First-principles data

* MoSeTe [P-6m2, hexagonal]: DFT-PBEsol (remark: doubtful: it includes the strain energy of another functional's geometry) formation energy per atom -0.42 eV atom⁻¹
* tetragonal Nb₅Ge₃: DFT-PBEsol formation energy per atom -0.55 eV atom⁻¹
* TiSiC₂ [Cm, monoclinic]: DFT-r2SCAN (remark: doubtful: it includes the strain energy of another functional's geometry) formation energy per atom -0.26 eV atom⁻¹
* Cu₂InAlO₄ [P-3m1, trigonal]: DFT-r2SCAN formation energy per atom -1.70 eV atom⁻¹
* RbFeW₂O₈ [P-3m1, trigonal]: PBE+U formation energy per atom -2.09 eV atom⁻¹
* Cu₄SiCS₆ [C2, monoclinic]: optB88-vdW (remark: doubtful: it includes the strain energy of another functional's geometry) formation energy per atom -0.21 eV atom⁻¹
* BSb [P-6m2, hexagonal]: DFT-r2SCAN (remark: doubtful: it includes the strain energy of another functional's geometry) formation energy per atom 0.81 eV atom⁻¹
* In₄Al₂P₅As [Pmm2, orthorhombic]: DFT-r2SCAN formation energy per atom -0.48 eV atom⁻¹
* PbSnSSe [R3m, rhombohedral]: DFT-PBE (remark: doubtful: it includes the strain energy of another functional's geometry) formation energy per atom -0.47 eV atom⁻¹
* Sc₂O₃ [C2/m, monoclinic]: DFT-PBEsol formation energy per atom -3.56 eV atom⁻¹; vs experimental value: Sc2O3 (Ia-3): formation enthalpy -1906.7 kJ/mol, or -3.9523 eV/atom (298 K)
* Ru₂Ni [P4/nmm, tetragonal]: DFT-r2SCAN formation energy per atom 0.14 eV atom⁻¹
* HgMg2S2Se [P3m1]: DFT-PBEsol formation energy per atom -0.93 eV atom⁻¹
* La₂C₃ [I-43d, cubic]: SCAN (remark: doubtful: it includes the strain energy of another functional's geometry) formation energy per atom -0.35 eV atom⁻¹
* Zr5C2N3 [R-3m]: DFT-r2SCAN formation energy per atom -1.67 eV atom⁻¹
* In₆ClBr₅ [C2/m, monoclinic]: DFT-PBEsol formation energy per atom -0.70 eV atom⁻¹
* CuSnO₂ [P4mm, tetragonal]: PBE+D3(BJ) formation energy per atom -0.82 eV atom⁻¹
* MgIn₂GeO₆ [P4/mmm, tetragonal]: MACE-MPA-0 (machine-learned potential) formation energy per atom -1.44 eV atom⁻¹
* K₂Ge₂Br₃I₃ [Cm, monoclinic]: PBE+D3(BJ) (remark: doubtful: it includes the strain energy of another functional's geometry) formation energy per atom -1.15 eV atom⁻¹
* InFeO₃ [Pm-3m, cubic]: DFT-r2SCAN (remark: doubtful: it includes the strain energy of another functional's geometry) formation energy per atom -1.21 eV atom⁻¹
* TiPtNi [Imm2]: DFT-PBE formation energy per atom -0.68 eV atom⁻¹
* ScInN₂ [P3m1, trigonal]: SevenNet-0 (machine-learned potential) formation energy per atom -0.83 eV atom⁻¹
* KBiSn2O6 [C2/m]: MACE-MPA-0 (machine-learned potential) formation energy per atom -1.57 eV atom⁻¹
* CoPd2Si6 [P-3m1]: DFT-PBEsol formation energy per atom -0.39 eV atom⁻¹
* CoNi₃Cu₂Sn₆ [P-3m1, trigonal]: DFT (LDA) formation energy per atom -0.22 eV atom⁻¹